Computed values

Compound, Space group, System, Functional, Remark, Surface energy [J/m²]
trigonal Hf2NbC3(10-10) surface, #164, t_film = 11.1 Å, LDA, doubtful: it includes the strain energy of another functional's geometry, 3.94